## TaN (space group P-62m), B trapped at a vacancy of Ta, the lowest of the inequivalent Ta sites, B next to 2 N
DFT (r2SCAN) results
B Bader charge: 1.05 e
Bader atomic volume of boron: 6.1 Å³